Computed values

[DFT-HSE06] Pd2AgTe4 (space group Fd-3m), Bi substituting for Ag, 1 in 8: DOS near E_F (about ±0.4 eV) = 0.449 states/eV per atom
[DFT-PBEsol] In2Al2PSb3 (space group Pm), neutral Al-on-P antisite, 32-atom cell: calculated energy gap between occupied and unoccupied states = 0.000 eV
[DFT (LDA)] beta-Po (0001), 12.6 Å thin film (remark: doubtful): DOS near E_F (about ±0.2 eV) = 1.030 states/eV per atom
[DFT-HSE06] AlV2C (11-20) (space group R3m, #160), 5.8 Å thin film: calculated energy band gap = 0.00 eV [measured: bulk AlV2C (MAX phase): band gap = 0 eV (metallic, no gap)]
[EAM (force field)] Cu2MoTi5 (space group I4/mmm, #139): cell volume per atom = 16.1 Å^3/atom
[DFT-PBEsol] CuCoTi (space group P4/nmm, #129), platinum atom occupying a copper lattice site (Pt_Cu), 1 in every 8 substituted: lattice parameter a = 3.053 Å, unit-cell parameter c = 8.082 Å, mean distance between the dopant and its 14 nearest neighbours = 2.761 Å, volumetric strain based on volume per atom = 1.564 %
[OFR2] Bi2RuZr6 (space group P31m, #157): DOS near E_F (about ±0.4 eV) = 0.919 states/eV per atom
[PET-OMAD-S (machine-learned potential)] Zn4PdHf (space group P4/mmm, #123): C44 = 74.49 GPa, polycrystalline Poisson's ratio ν (Hill average) = 0.359
[PET-OMat-S (machine-learned potential)] TiZnBaSe4 (space group P4/nbm, #125): C44 = 12.36 GPa, polycrystalline Poisson's ratio ν (Hill average) = 0.268, v_L (polycrystal) = 3.088 km s⁻¹, polycrystalline shear wave velocity = 1.740 km s⁻¹, θ_D from elastic constants = 184.5 K
[DFT-PBEsol] Zn2CoFeHf8 (space group I4/mmm, #139): cell volume per atom = 18.0 Å^3/atom
[vdW-DF] MgLaCuZn (space group F-43m): DOS near E_F (about ±0.2 eV) = 0.508 states/eV per atom, mean carrier speed at the Fermi energy = 4.291 10⁵ m/s
[r2SCAN+D3(BJ)] Ge2PtS2Te2 (space group C2/m, #12), two-dimensional crystal, 2-layer-thick film: energy of cleavage = 0.40 J/m^2
[DFT-PBEsol] TaHf2Ge2 (100) (space group P4/mbm, #127), 10.3 Å thin film: work function = 4.09 eV
[rVV10] Ga6Te5Se (space group Cm, #8), two-dimensional crystal, 1 monolayer: energy of cleavage = 0.34 J/m^2
[HSE12] NiPdPt2Fe2 (010) (space group Cm, #8), 3.8 Å thin film: calculated energy band gap = 0.00 eV
[AM05] ordered Ta1.5Nb0.5O5 (space group Pm, #6): calculated energy band gap = 2.87 eV